Formula, Symmetry, System, Functional, Remark, Result, observed
Hf2Pd, I4/mmm, -, r2SCAN+rVV10, -, elastic Debye temperature θ_D 264.8 K, -
InGaPSb, P3m1, "(0001) biaxial strain, ε_∥ = +1.6%, ε_⊥ = 0", GGA-PBE, -, density of states N(E) averaged over approximately E_F ± 0.2 eV 0.161 states/eV per atom; average electron speed at the Fermi level 3.334 10⁵ m/s; E(ε) − E(0) 4.463 meV atom⁻¹; avg. in-plane stress (+ = tension) 1.580 GPa, -
Sr2In2AlPb, P3m1, +3.6% uniaxial strain along [1-100], LDA, -, "density of states N(E) averaged over approximately E_F ± 0.2 eV 0.450 states/eV per atom; E(ε) − E(0) 4.489 meV atom⁻¹; σ (uniaxial, tension positive) 0.894 GPa", -
Na-Li compound NaLi₂, Fd3̄m, at 2.5 GPa, GGA-PBEsol, -, cell parameter a 8.077 angstrom; calculated density 0.930 g/cc; mean distance to the closest neighbouring atom 3.020 angstrom; mean Li-site bond distance (CN = 6) 2.855 angstrom, -
titanium monosilicide, Cmmm, -1% isotropic strain within the (010) plane, GGA-PBEsol, -, cell parameter a 3.590 angstrom; cell parameter along the b axis 4.174 angstrom; cell parameter along the c axis 3.756 angstrom; calculated density 4.482 g/cc; mean distance to the closest neighbouring atom 2.598 angstrom; minimum first-shell coordination distance d_min of Si 2.598 angstrom, unstrained TiSi (Pnma): density 4.21 g/cm³ (X-ray)
tungsten molybdenum nitride W₅Mo₂N₇, P6̄m2, "uniaxially strained by +2% along [0001], zero transverse strain", r²SCAN, -, mean distance to the closest neighbouring atom 2.182 angstrom; minimum first-shell coordination distance d_min of N 2.142 angstrom; distance from nitrogen to the furthest atom in its first coordination sphere 2.298 angstrom, -
Sn₂PtS₄Se₂, -, "2D form, +0.8% in-plane biaxial strain", GGA-PBE, without LO-TO splitting, highest optical phonon frequency at Γ 310 cm⁻¹, -
SbNbC₂, -, 2D form, PBE+SOC, -, electron effective mass m* 0.26 m₀, -
Lu-Co-Sn compound Lu₄CoSn₈, Pmm2, +1% isotropic strain within the (001) plane, GGA-PBEsol, -, density of states N(E) averaged over approximately E_F ± 0.4 eV 0.504 states/eV per atom; E(ε) − E(0) 1.740 meV atom⁻¹; avg. in-plane stress (+ = tension) 1.208 GPa, -
Ba2SrZr3O9, Cmmm, -, RPBE, -, electron effective mass m* 0.51 m₀, -
Ti₄Co₇Ge₃Si₃, R3m, at 8 GPa, r²SCAN, -, average volume per atom 12 Å³ per atom, -
lanthana, P6/mmm, "(0001) biaxial strain, ε_∥ = +2%, ε_⊥ = 0", GGA-PBEsol, -, E(ε) − E(0) 9.890 meV atom⁻¹; avg. in-plane stress (+ = tension) 3.631 GPa, -